{"formula": "CrPTe3", "sg": "C2/m", "case": "-2% biaxial strain in the (001) plane", "xc": "DFT (LDA)", "electronic density of states near the Fermi level (within about 0.2 eV) [states/eV per atom]": 0.321, "spin polarisation in the vicinity of the Fermi level [%]": 9.78, "largest on-site spin moment [μ_B]": 3.237}
{"formula": "Bi2Ge2O7", "sg": "C2/m, monoclinic", "xc": "DFT-PBEsol", "theoretical bandgap energy [eV]": 1.93}
{"formula": "intermetallic CaIrIn2", "sg": "Cmcm, orthorhombic", "xc": "PET-MAD-S 1.6 (machine-learned potential)", "compression modulus [GPa]": 71}
{"formula": "lead cadmium sulfide PbCd3S4", "sg": "Pm, monoclinic", "xc": "LAK", "hole conductivity effective mass (directional harmonic mean) [m₀]": 0.922}
{"formula": "Zr4Cu4Si3Ge", "sg": "Pm, monoclinic", "xc": "DFT-r2SCAN", "atomic volume [Å³/atom]": 15.6}
{"formula": "intermetallic TaRuFeAl", "sg": "F-43m, cubic", "xc": "r²SCAN+rVV10", "formation energy per atom [eV per atom]": -0.53}
{"formula": "scandium platinum aluminum silicide Sc2PtAl4Si2", "sg": "I4/mmm, tetragonal", "xc": "TPSS", "theoretical bandgap energy [eV]": 0.00}
{"formula": "magnesium mercury sulfide MgHg2S3", "sg": "Cc, monoclinic", "xc": "DFT-HSE06", "theoretical bandgap energy [eV]": 1.64}
{"formula": "NaYO2", "sg": "P63/mmc", "case": "at 10 GPa", "xc": "r²SCANh", "theoretical bandgap energy [eV]": 5.70}
{"formula": "IrCu", "sg": "Pm-3m", "xc": "DFT-r2SCAN", "compression modulus [GPa]": 260}
{"formula": "U2N2Te", "sg": "I4/mmm, tetragonal", "xc": "BEEF-vdW", "net magnetic moment μ [Bohr magnetons per atom]": 0.80}
{"formula": "intermetallic Ba4Ni", "sg": "Fdd2, orthorhombic", "xc": "DFT-PBEsol", "formation energy per atom [eV per atom]": 0.00}
{"formula": "uranium arsenide (UAs)", "sg": "P63/mmc, hexagonal", "xc": "MACE-MPA-0 (machine-learned potential)", "remark": "without LO-TO splitting", "highest-frequency Γ mode without LO–TO splitting [cm-1]": 176}
{"formula": "Ga2SiSe", "sg": "Cm, monoclinic", "xc": "r²SCAN-L", "energy relative to the I-42d ordering [meV/atom]": 57.37}
{"formula": "indium gallium aluminum phosphide InGaAl3P5", "sg": "R3m, rhombohedral", "xc": "DFT-PBEsol", "hole conductivity effective mass (directional harmonic mean) [m₀]": 0.327}
{"formula": "InAsS2", "sg": "R-3m, rhombohedral", "xc": "OFR2", "electronic density of states near the Fermi level (within about 0.2 eV) [states/eV per atom]": 0.198, "average Fermi velocity [10⁵ m/s]": 7.630}